compound; symmetry; system; method; remark; surface formation energy [J/m²]
AgS; Fm-3m; (100) surface; r2SCAN meta-GGA; -; 0.4
cubic PdRuY2 (331); Fm-3m, #225; -; DFT (PBE); -; 1.4
cubic WKO3 (100); Pm-3m, #221; -; r2SCAN meta-GGA; -; 1.1
tetragonal diplatinum silicide (101); -; -; r2SCAN meta-GGA; -; 1.4
hexagonal W2SnZrS6 (0001); P63/m, #176; -; r2SCAN meta-GGA; -; 0.2
tetragonal thorium nitride fluoride (103); P4/nmm, #129; -; r2SCAN+D4; perhaps lowered by a distortion; 0.9
HfPd; Pmma; (100) surface; r2SCAN+rVV10; -; 2.1
orthorhombic BiRa3BO3 (110); Pmn21, #31; -; r2SCAN+rVV10; perhaps lowered by a distortion; 0.6
hexagonal AlTiPd2 (10-13); P63/mmc, #194; -; r2SCAN meta-GGA; -; 1.8
monoclinic ThP2 (111); P21/m, #11; -; r2SCAN+rVV10; perhaps lowered by a distortion; 1.0
LaAsSe; P4/nmm; (001) surface; r2SCAN+rVV10; -; 0.5
BaNH; Pnma; (110) surface; r2SCAN+rVV10; -; 0.4
cubic PdLa (110); Pm-3m, #221; -; DFT (PBE); -; 0.7
tetragonal Sn2ThO4 (001); I4/mmm, #139; -; vdW-DF-cx; -; 0.3
AlZrTe; Cmcm; (010) surface; DFT (PBE); -; 0.0
tetragonal Hg2Rh (100); P4/mmm, #123; -; DFT (PBE); -; 0.8